Calculated properties

melt-quenched amorphous Ge10Sb46Te44 by r²SCAN with HSE06's shift (remark: a learned potential made the glass) → refractive index at 1550 nm 5.489
amorphous Al71Si29 oxide by r²SCAN with HSE06's shift (remark: a learned potential made the glass) → calculated Tauc gap 5.94 eV, refractive index at 633 nm 1.619
melt-quenched amorphous Zn0.5In0.31W0.19O1.535 by r²SCAN+rVV10 (remark: a learned potential made the glass) → density 6.372 g/cm³, Young's modulus 78.9 GPa, mean coordination of the cations 4.84, mean bond length 2.018 Å, formation energy -1.82 eV/atom
melt-quenched amorphous Ge18Se82 by r²SCAN+rVV10 (remark: a learned potential made the glass) → density 4.201 g/cm³, Young's modulus 13.5 GPa, mean coordination 2.36, mean bond length 2.373 Å, formation energy -0.0747 eV/atom